Q: What does r²SCAN give for cadmium peroxide (CdO2) [Pnnm, #58]?
A: The bulk modulus B is 125 GPa.

Task: estimate the r²SCAN result for TiNbVB6 [P-6m2, #187] (spin-orbit: if heavy).
Answer: r2SCAN electron-phonon resistivity at 300 K in the lowest-resistivity direction, including any SOC correction 9.17 μΩ-cm, resistivity along the most resistive direction divided by that along the least resistive (r²SCAN, any spin-orbit correction included) 1.01, ρph(77 K) from Ziman's resistivity formula 0.56 μΩ-cm, (1/ρ)(dρ/dT) of the phonon-limited resistivity at 300 K in r2SCAN with any SOC correction 0.475 % per K, Drude relaxation time at 300 K (r2SCAN, with any spin-orbit correction) 15.3 fs and r²SCAN intraband plasma frequency with spin-orbit coupling correction, if any 5.87 eV

Q: What does HSE06, on the structure from r2SCAN+U give for LiCr(TeO3)2 [P3, #143]?
A: The ion-clamped dielectric constant is 3.90.

Task: estimate the r²SCAN result for the SrCoSiH (102) surface [P4/nmm, #129] (ISPIN = 1).
Answer: E_vac − EF 3.51 eV